compound; symmetry; case; method; remark; result; lab value
silver(I) selenide (Ag2Se); Cmcm, No. 63; (010) facet, 15.5 Å thick; PBEsol; -; ionization potential 5.14 eV; -
WMoS2Se2; Pm, No. 6; -; rev-vdW-DF2; -; bulk modulus 53 GPa; -
B1 scandium mononitride; -; neutral Li_i defect, cell size N_atoms = 32; PBEsol; -; density of states within about 0.4 eV of the Fermi level 0.078 states/eV per atom; -
CoNi(10-10) surface; R-3m, No. 166; 5.6 Å thick; WC; doubtful: it includes the strain energy of another functional's geometry; surface energy 2.77 J/m²; -
SnGe(0001) surface; R-3m, No. 166; 14.1 Å film with H-terminated surfaces; PBEsol; doubtful; density of states within about 0.2 eV of the Fermi level 0.023 states/eV per atom; -
In3AlP4; I-42m, No. 121; -; PBEsol; -; "lattice constant a 5.768 Å; lattice constant c 23.04 Å; density 4.292 g/cm³; mean distance to the nearest neighbour 2.438 Å; mean distance from In to its 4 nearest neighbours 2.538 Å"; -
beta-mercuric sulfide(110) surface; -; 4.2 Å thick; SevenNet-0 (machine-learned potential); -; surface energy 0.07 J/m²; -
TaGeSi(0001) surface; P3_212, No. 153; 4.4 Å thick; PBEsol; -; density of states within about 0.2 eV of the Fermi level 0.610 states/eV per atom; -
TaWMo; P3m1, No. 156; -; PBEsol; -; "density of states within about 0.2 eV of the Fermi level 0.476 states/eV per atom; mean Fermi velocity 7.187 10⁵ m/s"; -
Sn2S3Se; Ima2, No. 46; As_Se defect, sublattice concentration 1/4; PBE; doubtful; substitution energy 1.61 eV; -
Hf2GeSiO8; I-4m2, No. 119; neutral V_Hf defect (site 2 of 2), 48 atoms per supercell, pure elements as reference; r2SCAN; doubtful: it includes the strain energy of another functional's geometry; formation energy 19.89 eV; -
VPtNi(100) surface; Imm2, No. 44; 6.6 Å thick; PBEsol; -; density of states within about 0.2 eV of the Fermi level 1.177 states/eV per atom; -
MgIn2; -; slab cut parallel to the (010) plane, film thickness ca. 9 Å, Miller indices {001} in the underlying tetragonal lattice, Ga substitution at the outermost In positions; PBEsol; -; density of states within about 0.2 eV of the Fermi level 0.425 states/eV per atom; -
BN; Fmm2; neutral H interstitial, 24-atom cell; HSE06; doubtful: the moment doesn't fit the electron count, so bands are partly filled on this k-mesh; "calculated widest gap near the Fermi level 3.959 eV; calculated gap between filled and empty levels 0.000 eV; net spin moment of the cell 0.750 μB; largest spin moment on one atom 0.068 μB"; undoped BN (phase not stated): band gap 6.4 eV (300 K, indirect)
TiGeCSi; P3m1, No. 156; -; PBEsol; -; lowest optical phonon at the zone centre (negative if imaginary) 152.5 cm⁻¹; -
TiNbRu2; Fm-3m, No. 225; -; LDA; doubtful: it includes the strain energy of another functional's geometry; formation energy -0.42 eV per atom; -